Q: What does RPBE//rev-vdW-DF2 give for the reaction CH3C(CH)CH3* → CH3C(C)CH3* + H* on Ru(10-15) (remark: not checked against measurements)?
A: The ΔE_rxn (species adsorbed separately) is -0.10 eV.

Q: What does r2SCAN with HSE06 band edges give for interstitial W in zinc-blende GaP in F-43m (remark: a lower state may be missing)?
A: The maximum stable charge state is 2 e and the lowest stable charge state is 0.00 e.

Task: estimate the hybrid DFT (HSE06) result for the complex formed by the vacancy and an O interstitial defect in diamond cubic Si (charge +1, spin 1/2, about C2v symmetry, nucleus: Si with 4 Si at 2.35 to 2.37 Å, 3.63 Å from the atom with the most spin, mean of 4 alike) (remark: the isotropic part lacks core polarization).
Answer: Si-29 contact hyperfine constant -18.1 MHz and A_dip(²⁹Si) (A∥ = A_iso + 2A_dip) -1.65 MHz

Task: estimate the DFT (r2SCAN) result for an In atom (with a share of the trapped electrons; neighbours O at 2.24, 2.25, 2.44 and 2.63 Å; nearest metal Ga at 3.15 Å; 3.74 Å from the defect) at an O vacancy holding one H (charge -1; as H on metal; the missing O was bonded to 2 In and 1 Ga; nearest metals Ga at 1.7 Å, In at 2.6 Å, Ga at 3.2 Å, Zn at 3.3 Å and In at 3.5 Å) in low-density amorphous InGaZnO4 (4.75 g/cm³) (remark: a learned potential made the glass; it may ionize in a larger cell; metals trap two of the electrons, and in HSE06 such forms are almost never as stable as charge +1).
Answer: additional s electron count in the atom's sphere compared with its defect-free value 0.32

Task: estimate the DFT (r2SCAN) result for an In atom (with a share of the trapped electrons; neighbours O at 2.22, 2.27, 2.29, 2.31 and 2.31 Å; nearest metal Zn at 2.68 Å; 4.77 Å from the defect) at interstitial H (charge -1; as a hydroxyl; nearest metals Zn at 2.4 Å, Zn at 2.4 Å, In at 2.7 Å, In at 2.7 Å and Ga at 2.7 Å) in amorphous In-Ga-Zn-O (In:Ga:Zn = 5:1:3) (remark: a learned potential made the glass; it may ionize in a larger cell; metals trap two of the electrons, and in HSE06 such forms are almost never as stable as charge +1).
Answer: additional s electron count in the atom's sphere compared with its defect-free value 0.11

Q: What does DFT (r2SCAN) give for a Cu substitutional on Ta in tetragonal Ta4N3 in I4/mmm, tetragonal (ordered alloy, lowest of the nonequivalent sites, rich conditions capped by the pure elements or the onset of spontaneous vacancies, other compounds excluded) (remark: not checked against measurements)?
A: The dissolution energy of Cu from bulk Cu (Ta-rich) is 1.25 eV and the dissolution energy of Cu from bulk Cu (N-rich) is 0.97 eV.

Q: What does HSE06-D3(BJ)//r2SCAN+rVV10 give for the reaction Mo(cht)(CO)3 → Mo(cht)(CO)2* + CO (Mo(cht)(CO)3 = tricarbonyl(cycloheptatriene)molybdenum) at a full inhibitor layer of acetylacetone (enol) (bound by Hacac + OH* → C5H7O2* + H2O; 3.6 per nm²), less one molecule per cell, on amorphous Al2O3 with 7.2 OH per nm² (1.11 nm² cell) (remark: not checked against measurements; one patch of a glass that a learned potential made; the slab has a lower form)?
A: The energy of the adsorbed products relative to the separated reactants is 1.97 eV and the reaction energy including product desorption, relative to the separated reactants is 1.79 eV.

Task: estimate the DFT (r2SCAN) result for Ca2SnGe2 in P4/mbm (r2SCAN structure).
Answer: a-axis ρ₀λ figure of merit in the constant-mean-free-path approximation 17.5 ×10⁻¹⁶ Ω m², product of bulk resistivity and electron mean free path for current along c, with constant mean free path 26.1 ×10⁻¹⁶ Ω m² and resistivity times electron mean free path (same λ for all states, from the directional mean of the conductivity) 19.7 ×10⁻¹⁶ Ω m²

Q: What does HSE06 (relaxed in HSE06) + transition-state theory with r2SCAN prefactors give for interstitial H in amorphous Ga-Zn-O with an Ga/Zn atomic ratio of 1/2 (156-atom supercell, sample 5) (remark: a learned potential made the glass; the activation energy is too high, to judge by measurements)?
A: The activation energy Ea for diffusion of the defect with charge +1 between 100 and 400 °C is 1.37 eV and the log D0 (base 10, D0 in cm²/s) from the Arrhenius relation D = D0 exp(-Ea/kT), q = +1, 100 to 400 °C is -1.8.

Task: estimate the optB88-vdW//rev-vdW-DF2 result for the bond scission of adsorbed SiICH3 that gives CH3* and SiI* on the Si-terminated (10-12) surface of NbSi2 (remark: the same calculation in rev-vdW-DF2 missed its lab check; the surface itself rearranges).
Answer: activation barrier relative to the adsorbed reactant 1.13 eV

Q: What does PBEsol on r2SCAN+rVV10 geometries give for a slab model of the tetragonal HfO2 (110) surface (P42/nmc, free-standing, 6 cation layers) (indexed in a 3.6 × 3.6 × 5.2 Å basis, double-sided HF adsorption, 2 per side per 26 Å² cell) (remark: not checked against measurements; it may have no barrier to the lower form; the bare film was held to its symmetry; only metastable)?
A: The E_ads per HF on the clean slab (negative if exothermic) is -2.373 eV.

Q: What does B2GP-PLYP-D3(BJ)//ωB97X-D3(BJ) give for gaseous Zn(OH)(hfac) (name: (hexafluoroacetylacetonato)(hydroxo)zinc) (remark: not checked against measurements)?
A: The first vertical ionization energy is 10.46 eV, the adiabatic ionization energy (AIE) is 9.96 eV, the E(neutral) − E(anion) with both at the neutral equilibrium geometry is 1.42 eV, the adiabatic electron affinity (EA_a) is 1.95 eV and the vertical detachment energy of the anion is 2.36 eV.

Q: What does DD-PBE0 give for a-InGaZnO (In:Ga:Zn = 3:1:1) with one O atom replaced by N (O site originally coordinated by Zn (2.07 Å) and three In (2.12, 2.16 and 2.22 Å)) (remark: a learned potential made the glass; not checked against measurements, and a related check on crystals missed; one site in one model)?
A: The energy change on filling the oxygen vacancy from ½N2 (charge 0 before and -1 after, Fermi level at the conduction band edge, negative if favourable) is -0.27 eV and the energy change on filling the oxygen vacancy from ½N2 (charge +2 before and -1 after, Fermi level at the conduction band edge, negative if favourable) is -0.98 eV.

Q: What does ωB97M-V/C-PCM//B3LYP-D4 give for the aqueous cleavage of the Ge-Ge bond of GeH2(OH)-GeH3 (a cluster model of germanium) by F⁻ (3 further explicit waters, etchant at 1 mol/L, associative path) (remark: this method missed its lab check; no saddle was found, so a constrained structure stands in for it)?
A: The G(TS1) − G(separated reactants) for Ge–F formation at 25 °C is 91.4 kJ/mol.

Q: What does RPBE//rev-vdW-DF2 give for the dissociation of Ti(CH3CH(CH3)O)* into Ti* and CH3CH(CH3)O* on Al-terminated Al3Ti(110) (remark: the program warned about an electronic state)?
A: The activation barrier relative to the adsorbed reactant is 1.31 eV.

Q: What does transition-state theory on r2SCAN+rVV10 give for the reaction RuO4 → RuO4* (in which the surface's Si-N bond parts) at a full inhibitor layer of 1,2,4-triazole (bound by triazole + NH2* → C2H2N3* + NH3; 3.4 per nm²), less one molecule per cell, on amorphous Si3N4 with 4.3 NH2 and 4.3 NH per nm² (1.16 nm² cell, gas at 10 Pa) (remark: not checked against measurements; from a constrained structure, not a true saddle; its edge-sharing tetrahedra may be unusually reactive; one patch of a glass that a learned potential made; the final products' energy is unknown; the slab has a lower form; with estimated vibrations)?
A: The log10 of the site-normalised net rate (s⁻¹) at 150 °C, parallel reactions not considered is -32.3, the log10 of the site-normalised net rate (s⁻¹) at 250 °C, parallel reactions not considered is -26.0 and the log10 of the site-normalised net rate (s⁻¹) at 350 °C, parallel reactions not considered is -21.7.

Q: What does LAK on r2SCAN geometries give for an O atom (bonded to 1 In, 1 Ga and 2 Zn at 1.88 to 2.24 Å) in amorphous In-Ga-Zn-O (In:Ga:Zn = 2:2:1) (melt-quench model no. 5, without defects) (remark: such values missed their lab check; a learned potential made the glass)?
A: The C_Q(¹⁷O) is 3.98 MHz.

Q: What does r2SCAN+rVV10 give for the ligand transfer F* + AlCl3 → Cl* + AlFCl2, which hands Cl to a top Zr atom (originally bonded to 6 F) on β-ZrF4 (100) surface (cell area 1.54 nm²)?
A: The chlorine-zirconium distance in the transition-state geometry, for the bond that forms is 2.42 Å, the aluminum-fluorine distance in the transition-state geometry, for the bond that forms is 1.77 Å, the Al-Cl separation at the saddle point (bond broken in the reaction) is 2.92 Å, the F-Zr separation at the saddle point (bond broken in the reaction) is 2.17 Å and the lower bound on the magnitude of the transition-state imaginary frequency is 76 cm-1.

Q: What does ωB97M-V/SMD//B3LYP-D4 give for the third intermediate in the aqueous oxidation of the Ga-P bond of Ga(OH)2(H2O)-PH2 (a cluster model of GaP) by H2O2 with H3O⁺ (3 further explicit waters, etchant at 1 mol/L, its parts already together, multistep oxidation; at this point: with the bond whole and a new group other than water on the metal after the oxidant has split)?
A: The WBI of the Ga–P bond to the leaving group is 0.74, the IAO charge on the central Ga atom is 1.12 e and the IAO charge on the leaving P is 0.92 e.

Q: What does transition-state theory on ωB97M(2)//PBE0-D3(BJ) give for the gas-phase reaction InH3 → InH + H2 (remark: not checked against measurements)?
A: The log10 of the high-pressure-limit unimolecular rate constant k∞ in s⁻¹ at 200 °C is -11.9, the log10 of the high-pressure-limit unimolecular rate constant k∞ in s⁻¹ at 300 °C is -7.4 and the log10 of the high-pressure-limit unimolecular rate constant k∞ in s⁻¹ at 400 °C is -4.2.

Task: estimate the r2SCAN+rVV10 result for the reaction NH2(g) + H* → NH3(g) (abstraction by a radical) at a surface Si atom on H-terminated 4H-SiC(0001) (simulation cell of area 0.98 nm²) (remark: not checked against measurements).
Answer: adsorption energy E_ads of the reactant (negative = exothermic) -0.13 eV, energy of reaction ΔEr (reactants and products both separated) -0.88 eV, ΔE (separated reactants → adsorbed products, before desorption) -1.01 eV and desorption energy of the gas-phase product 0.13 eV

Q: What does DFT (r2SCAN) give for Al at the Σ9 (221)[1-10] symmetric tilt grain boundary in bcc Mo (substituting for Mo, 3.36 solute atoms per nm²)?
A: The minimum Al-Mo distance is 2.45 Å, the q_Bader(Al solute) is 1.27 e and the Δδn (normal expansion, relative to clean GB) is -0.07 Å.

Q: What does HSE06 (relaxed in HSE06) give for a V_O filled by two H in amorphous In-Ga-O, In:Ga = 1:2 (average over sites) (remark: a learned potential made the glass; not checked against measurements)?
A: The minimum single-hop migration barrier of H among metal sites, q = 0 is 0.91 eV.

Task: estimate the one-shot HSE06 on r2SCAN+rVV10 orbitals and geometries result for a substrate-free HfO2 film 6 cation layers thick, cut parallel to the (-111) plane of the monoclinic P21/c crystal (bare slab, 1 Be_Hf + 1 V_O per 44 Å² cell, Be in the topmost cation layer) (remark: the same calculation in r2SCAN+rVV10 missed its lab check).
Answer: segregation energy from the film's middle (negative if favorable) -2.032 eV per Be

Task: estimate the binary-encounter-Bethe (BEB) theory on Hartree-Fock orbitals with an ωB97M-V threshold result for gaseous Hf(CF3)(OMe)3 (name: trimethoxo(trifluoromethyl)hafnium) (remark: not checked against measurements; Hartree-Fock's electronic state may differ from DFT's).
Answer: electron-impact TICS at 12 eV 0.148 Å², electron-impact TICS at 15 eV 1.25 Å², electron-impact TICS at 20 eV 4.27 Å², electron-impact TICS at 30 eV 10.6 Å², electron-impact TICS at 50 eV 17.0 Å² and electron-impact TICS at 70 eV 19.3 Å²

Q: What does LAK on r2SCAN geometries give for an O atom (bonded to 1 In, 1 Ga and 1 Zn; 1.55 Å from the defect) at interstitial H (charge +1; as a hydroxyl; nearest metals Ga at 2.3 Å, Zn at 2.5 Å, In at 2.7 Å, Ga at 2.7 Å and Zn at 2.8 Å) in amorphous In-Ga-Zn-O (In:Ga:Zn = 2:1:1) (remark: such values missed their lab check; a learned potential made the glass; the sign means little, as η is near 1)?
A: The C_Q(¹⁷O) is -2.17 MHz.

Task: estimate the ωB97M-V//ωB97X-D3(BJ) result for the dissociation of CH2FCH2F into CH2FCHF and H in the gas phase (parent molecule: 1,2-difluoroethane) (remark: not checked against measurements).
Answer: bond dissociation energy at 0 K 4.18 eV

Q: What does ωB97M-V//ωB97X-D3(BJ) give for the gas-phase dissociative electron attachment e⁻ + SOF4 → SOF3 + F⁻ (remark: not checked against measurements)?
A: The thermodynamic threshold energy at 0 K is 0.35 eV.

Task: estimate the r2SCAN-D4//ωB97X-D3(BJ) result for the dissociation of PtOBr2 into PtOBr and Br in the gas phase (remark: not checked against measurements; includes a large, rough spin-orbit shift; a ground state's spin is unsure).
Answer: bond dissociation energy at 0 K 2.00 eV

Q: What does r2SCAN+rVV10 give for the reaction SiH4(g) → SiH3* + H* (dissociative adsorption) at the two atoms of one dimer (bare Si and bare Si) on clean Si0.5Ge0.5(001)-2×1, strained to the lattice of Si (−2.0%) (2.36 nm² cell) (remark: one random arrangement of the alloy)?
A: The d(Si–Si) at the TS (bond formed) is 2.76 Å, the TS distance between the H and Si atoms that become bonded is 1.60 Å, the TS bond length of the Si–H bond that is cleaved is 1.73 Å and the lower bound on the TS imaginary frequency is 189 cm-1.

Task: estimate the rev-vdW-DF2//r2SCAN+rVV10 result for a full inhibitor layer of butanal (bound by butanal → C4H8O*) on Cu2O(100) model of the Cu native oxide, with 5.6 bridging OH sites per nm² (1.43 nm² supercell, coverage of 5.6 molecules/nm²) (remark: r2SCAN+rVV10 missed its lab check on layers' densities and losses; sensitive to the site; this layer may not form).
Answer: average ΔE of reaction per molecule -0.30 eV and reaction energy for re-adsorption of the most weakly bound molecule 0.33 eV

Task: estimate the RPBE//rev-vdW-DF2 result for the reaction CCCC* → CCC* + C* on Al-terminated γ-TiAl(110) (remark: not checked against measurements).
Answer: ΔE_rxn (species adsorbed separately) -0.59 eV